Crystal	Symmetry	Method	Result
Zr4ZnIn	C2/m	DFT (r2SCAN)	interband ε2 (3 eV) 19; interband ε2 (5 eV) 7.6
Cs3CeSc2S6	C2/m	r2SCAN+rVV10	field gradient Vzz (Sc) 0.68 ×10²¹ V/m²; field gradient's asymmetry (Sc) 0.13; quadrupole coupling size (Sc) 3.62 MHz; highest NQR line (Sc) 0.773 MHz
BaSr<sub>2</sub>Sn<sub>6</sub>	P6/mmm	DFT (r2SCAN)	resistivity times mean free path along worst axis 31.7 ×10⁻¹⁶ Ω m²
LaPdSbO<sub>6</sub>	P-31c	DFT (r2SCAN)	shear modulus 55.3 GPa; Young's modulus 147 GPa; Poisson ratio 0.33; density 6.19 g/cm³; hydrostatic bulk modulus 143 GPa; universal anisotropy index 0.58
Na<sub>2</sub>LaInF<sub>8</sub>	Pmmm	DFT (r2SCAN)	distance to the next valence band 0.00 eV
Cs<sub>3</sub>SbO<sub>4</sub>	Pnma	r2SCAN+rVV10 shifted to the HSE06 gap	refractive index at 589 nm (along a) 1.74; refractive index at 589 nm (along b) 1.74; refractive index at 589 nm (along c) 1.75
Sc5Mg2Pd2Ga	P4/mbm	DFT (r2SCAN)	field gradient Vzz (Mg) -0.32 ×10²¹ V/m²; field gradient's asymmetry (Mg) 0.87; quadrupole coupling size (Mg) 1.56 MHz; highest NQR line (Mg) 0.421 MHz; field gradient Vzz (Pd) 8.85 ×10²¹ V/m²; field gradient's asymmetry (Pd) 0.10
HfTi<sub>4</sub>Zn	P4/mmm	DFT (r2SCAN)	plasma frequency 3.78 eV; rms Fermi velocity 2.81 ×10⁵ m/s; resistivity times mean free path 10.4 ×10⁻¹⁶ Ω m²; lowest plasma frequency 3.27 eV; highest plasma frequency 4.00 eV; resistivity times mean free path along best axis 8.91 ×10⁻¹⁶ Ω m²
AgAu5Zn3	P63/mcm	DFT (r2SCAN)	resistivity times mean free path along worst axis 10.7 ×10⁻¹⁶ Ω m²
Sc<sub>5</sub>ZrN<sub>6</sub>	C2/m	DFT (r2SCAN)	resistivity times mean free path along worst axis 23.0 ×10⁻¹⁶ Ω m²
CaSc<sub>3</sub>In<sub>4</sub>	R-3m	DFT (r2SCAN)	bulk modulus 61 GPa
Rb<sub>9</sub>Au<sub>3</sub>O<sub>2</sub>	P-3m1	DFT (r2SCAN)	nearest neighbours (Rb–O) 2.60 Å; nearest neighbours (Rb–Au) 3.86 Å